Simulation summary

Formula, Space group, Method, Isotropic aggregate VP [km/s], Transverse wave speed cT in a polycrystalline solid [km/s], θD^el [K]
WMnFeGa, F-43m, MACE-MPA-0 (machine-learned potential), 5.313, 2.709, 383.3